{"formula": "lead zirconium titanium oxide Pb₂ZrTiO₆", "sg": "R3m, No. 160", "xc": "PBE", "remark": "doubtful: it includes the strain energy of another functional's geometry", "formation energy [eV per atom]": -2.37}
{"formula": "Mn2CdZn", "sg": "P4/mmm", "xc": "PBE", "remark": "doubtful", "volume [Å³ per atom]": 15.4}
{"formula": "Al4C2Ge", "sg": "R3m", "xc": "PBE", "volume [Å³ per atom]": 14.6}
{"formula": "O3-NaScO2", "sg": "R-3m", "case": "+3% biaxial strain in the (0001) plane", "xc": "GW (G0W0 from PBEsol)", "computed band gap [eV]": 6.43}
{"formula": "Sb2Sn2O7", "sg": "Fd-3m", "xc": "r²SCAN", "formation energy [eV per atom]": -1.50}
{"formula": "MoWP₂As₂", "sg": "Cm, No. 8", "case": "+1% uniaxial strain along [001]", "xc": "PET-MAD-S 1.6 (machine-learned potential)", "volume [Å³ per atom]": 16.1}
{"formula": "hafnium tungsten oxide HfWO₅", "sg": "Pm, No. 6", "case": "+3% biaxial strain in the (100) plane", "xc": "PBEsol", "remark": "doubtful", "density of states within about 0.2 eV of the Fermi level [states/eV per atom]": 0.063}
{"formula": "Cd₄SeSTe₂", "sg": "Pm, No. 6", "xc": "PBEsol", "lowest optical phonon at the zone centre (negative if imaginary) [cm⁻¹]": 21.53}